## LiO (#136), -3% biaxial strain in the (001) plane, other dimensions held
PET-MAD-S 1.6 (machine-learned potential) results
total energy per atom referenced to zero strain: 5.690 meV per atom
average in-plane normal stress (+ tensile, − compressive): -3.292 GPa

## CaRbCsH4 (#107), +4.5% shear strain between [100] and [001]
PET-OMAD-S (machine-learned potential) results
total energy per atom referenced to zero strain: 1.164 meV per atom
shear stress: 0.434 GPa

## ZnO, +1.5% shear strain between [0001] and [11-20]
DFT (r2SCAN) results
total energy per atom referenced to zero strain: 0.327 meV per atom
shear stress: 0.586 GPa

## Ge3Si7 (#44), +1% uniaxial strain along [010], other dimensions held
DFT (r2SCAN) results
total energy per atom referenced to zero strain: 1.188 meV per atom
σ (uniaxial, tension positive): 1.809 GPa

## ferroelectric LiTaO3 (R3c), +4.5% biaxial strain in the (0001) plane
vdW-DF-cx results
total energy per atom referenced to zero strain: 28.72 meV per atom
average in-plane normal stress (+ tensile, − compressive): 8.968 GPa

## TiAgCuFr2S4 (#21), -2% uniaxial strain along [010]
SCAN+rVV10 results
total energy per atom referenced to zero strain: 1.377 meV per atom
σ (uniaxial, tension positive): -0.773 GPa

## GaBP2 (#160), +1.5% biaxial strain in the (10-10) plane, other dimensions held
DFT (r2SCAN) results
total energy per atom referenced to zero strain: 6.501 meV per atom
average in-plane normal stress (+ tensile, − compressive): 4.270 GPa

## In4Se5S (Cm), +1.2% uniaxial strain along [010]
DFT-LDA results
total energy per atom referenced to zero strain: 0.843 meV per atom
σ (uniaxial, tension positive): 0.926 GPa

## SnIn2ZnN4 (#82), +6.75% shear strain between [100] and [001]
r²SCAN+rVV10 results
total energy per atom referenced to zero strain: 18.81 meV per atom
shear stress: 6.216 GPa

## In3HfN4 (#221), +1.6% biaxial strain in the (110) plane, other dimensions held
MACE-MPA-0 (machine-learned potential) results
total energy per atom referenced to zero strain: 7.034 meV per atom
average in-plane normal stress (+ tensile, − compressive): 5.213 GPa

## PtAu4 (I4/m), +0.75% biaxial strain in the (100) plane
PET-OMAD-S (machine-learned potential) results
total energy per atom referenced to zero strain: 0.498 meV per atom
average in-plane normal stress (+ tensile, − compressive): 0.657 GPa

## Al2PSb (P-4m2), -1% biaxial strain in the (110) plane
DFT (r2SCAN) results
total energy per atom referenced to zero strain: 1.733 meV per atom
average in-plane normal stress (+ tensile, − compressive): -1.138 GPa

## 3R-AlCuO2, +3% biaxial strain in the (10-10) plane, other dimensions held
DFT (r2SCAN) results
total energy per atom referenced to zero strain: 27.89 meV per atom
average in-plane normal stress (+ tensile, − compressive): 13.94 GPa

## SnPtS4 (P-3m1), +1.5% uniaxial strain along [1-100]
rev-vdW-DF2 results
total energy per atom referenced to zero strain: 1.850 meV per atom
σ (uniaxial, tension positive): 1.952 GPa

## hexagonal Pd2Ge, +1% biaxial strain in the (0001) plane
SevenNet-l3i5 (machine-learned potential) results
total energy per atom referenced to zero strain: 0.479 meV per atom
average in-plane normal stress (+ tensile, − compressive): 0.469 GPa

## CsPSSe2 (Immm), +0.8% uniaxial strain along [100]
DFT (PBEsol) results
total energy per atom referenced to zero strain: 0.168 meV per atom
σ (uniaxial, tension positive): 0.210 GPa

## 1T-SnSe2 (P-3m1), +3% shear strain between [11-20] and [1-100]
r²SCAN+D3(BJ) results
total energy per atom referenced to zero strain: 3.017 meV per atom
shear stress: 1.225 GPa

## ZnMgS2 (#156), -1.2% biaxial strain in the (0001) plane
DFT (r2SCAN) results
total energy per atom referenced to zero strain: 2.617 meV per atom
average in-plane normal stress (+ tensile, − compressive): -1.589 GPa

## Al3As2Sb (#156), +2% biaxial strain in the (0001) plane
DFT (PBEsol) results
total energy per atom referenced to zero strain: 8.133 meV per atom
average in-plane normal stress (+ tensile, − compressive): 2.571 GPa

## PdKCsCl4 (#47), -1.5% biaxial strain in the (001) plane
PET-MAD-S 1.6 (machine-learned potential) results
total energy per atom referenced to zero strain: 1.377 meV per atom
average in-plane normal stress (+ tensile, − compressive): -0.462 GPa

## In2Ti2O7 (C2/m), -3% biaxial strain in the (001) plane
DFT (r2SCAN) results
total energy per atom referenced to zero strain: 17.39 meV per atom
average in-plane normal stress (+ tensile, − compressive): -6.938 GPa

## Au2Pd3Zr (#65), +2% biaxial strain in the (001) plane, other dimensions held
EAM (force field) results
total energy per atom referenced to zero strain: 11.70 meV per atom
average in-plane normal stress (+ tensile, − compressive): 5.229 GPa

## Zn4SSe3 (I-42m), +2% uniaxial strain along [001]
DFT (r2SCAN) results
total energy per atom referenced to zero strain: 1.483 meV per atom
σ (uniaxial, tension positive): 1.110 GPa

## RhSrKH6 (#216), +3% biaxial strain in the (110) plane, other dimensions held
r²SCAN+D3(BJ)-ATM results
total energy per atom referenced to zero strain: 5.918 meV per atom
average in-plane normal stress (+ tensile, − compressive): 2.345 GPa

## Heusler GaMnCo2, +0.8% uniaxial strain along [110]
MACE-MPA-0 (machine-learned potential) results
total energy per atom referenced to zero strain: 0.576 meV per atom
σ (uniaxial, tension positive): 1.953 GPa

## SnSrO3 (#74), +2.25% shear strain between [001] and [100]
DFT (r2SCAN) results
total energy per atom referenced to zero strain: 1.068 meV per atom
shear stress: 1.180 GPa

## Be2SeTe (#122), +1.5% biaxial strain in the (100) plane
OFR2 results
total energy per atom referenced to zero strain: 3.155 meV per atom
average in-plane normal stress (+ tensile, − compressive): 1.714 GPa

## Zn2MgSe3 (#119), -1% biaxial strain in the (001) plane
DFT (r2SCAN) results
total energy per atom referenced to zero strain: 1.119 meV per atom
average in-plane normal stress (+ tensile, − compressive): -0.719 GPa

## FeSi-type RuSi (P213), +2.25% biaxial strain in the (001) plane, other dimensions held
SevenNet-0 (machine-learned potential) results
total energy per atom referenced to zero strain: 16.05 meV per atom
average in-plane normal stress (+ tensile, − compressive): 4.472 GPa

## h-BN (#194), +2.4% shear strain between [11-20] and [0001]
r²SCAN+rVV10 results
total energy per atom referenced to zero strain: 0.095 meV per atom
shear stress: 0.145 GPa

## IrAsTe (#31), -1% biaxial strain in the (100) plane
rSCAN results
total energy per atom referenced to zero strain: 3.792 meV per atom
average in-plane normal stress (+ tensile, − compressive): -2.953 GPa

## A15 V3Sn (Pm-3n), +1% biaxial strain in the (001) plane
CHGNet 0.3.0 (machine-learned potential) results
total energy per atom referenced to zero strain: 1.334 meV per atom
average in-plane normal stress (+ tensile, − compressive): 1.317 GPa